We ran the bands' velocities (r2SCAN, with PBEsol's spin-orbit correction) on HfNb₂P [Cmcm] and found that its unscreened free-carrier plasma energy (r2SCAN meta-GGA, any SOC correction included) is 3.66 eV.
When La₇Pb₃O₂ [Cmmm] is calculated with the bands' velocities (r2SCAN, with PBEsol's spin-orbit correction), the unscreened free-carrier plasma energy (r2SCAN meta-GGA, any SOC correction included) is 3.02 eV.
We ran the bands' velocities (r2SCAN, with PBEsol's spin-orbit correction) on Hf₂AlN MAX phase (spin-orbit: if heavy) and found that its unscreened free-carrier plasma energy (r2SCAN meta-GGA, any SOC correction included) is 4.26 eV.
We ran the bands' velocities (r2SCAN, with PBEsol's spin-orbit correction) on BaIrSi [P4/nmm] and found that its unscreened free-carrier plasma energy (r2SCAN meta-GGA, any SOC correction included) is 2.54 eV.
When La₃SbSe₂ [Immm] is calculated with the bands' velocities (r2SCAN, with PBEsol's spin-orbit correction), the unscreened free-carrier plasma energy (r2SCAN meta-GGA, any SOC correction included) is 4.32 eV.
When Hf3Ni4Si4 [Immm] is calculated with the bands' velocities (r2SCAN, with PBEsol's spin-orbit correction), the unscreened free-carrier plasma energy (r2SCAN meta-GGA, any SOC correction included) is 1.78 eV.
We ran the bands' velocities (r2SCAN, with PBEsol's spin-orbit correction) on Ti₂SbP [P6₃/mmc] and found that its unscreened free-carrier plasma energy (r2SCAN meta-GGA, any SOC correction included) is 2.16 eV.
When YPtSn [Pnma] is calculated with the bands' velocities (r2SCAN, with PBEsol's spin-orbit correction), the unscreened free-carrier plasma energy (r2SCAN meta-GGA, any SOC correction included) is 3.61 eV.
We ran the bands' velocities (r2SCAN, with PBEsol's spin-orbit correction) on Hf₂NiGa₃ [Cm] and found that its unscreened free-carrier plasma energy (r2SCAN meta-GGA, any SOC correction included) is 3.47 eV.
We ran the bands' velocities (r2SCAN, with PBEsol's spin-orbit correction) on RbAu₄In₆ [P6̄m2] and found that its unscreened free-carrier plasma energy (r2SCAN meta-GGA, any SOC correction included) is 4.92 eV.
We ran the bands' velocities (r2SCAN, with PBEsol's spin-orbit correction) on ZrTa₂N [P4/nmm] and found that its unscreened free-carrier plasma energy (r2SCAN meta-GGA, any SOC correction included) is 4.22 eV.
When Th3Pd2Al7 [R-3m] is calculated with the bands' velocities (r2SCAN, with PBEsol's spin-orbit correction), the unscreened free-carrier plasma energy (r2SCAN meta-GGA, any SOC correction included) is 2.35 eV.
We ran the bands' velocities (r2SCAN, with PBEsol's spin-orbit correction) on PdTe2 [P-3m1] and found that its unscreened free-carrier plasma energy (r2SCAN meta-GGA, any SOC correction included) is 4.96 eV.
When PtPb [P63/mmc] (spin-orbit: if heavy) is calculated with the bands' velocities (r2SCAN, with PBEsol's spin-orbit correction), the unscreened free-carrier plasma energy (r2SCAN meta-GGA, any SOC correction included) is 6.32 eV.
When TiTa6W5 [Immm] is calculated with the bands' velocities (r2SCAN, with PBEsol's spin-orbit correction), the unscreened free-carrier plasma energy (r2SCAN meta-GGA, any SOC correction included) is 5.52 eV.
When HfTaSe [P4/nmm] (spin-orbit: if heavy) is calculated with the bands' velocities (r2SCAN, with PBEsol's spin-orbit correction), the unscreened free-carrier plasma energy (r2SCAN meta-GGA, any SOC correction included) is 3.27 eV.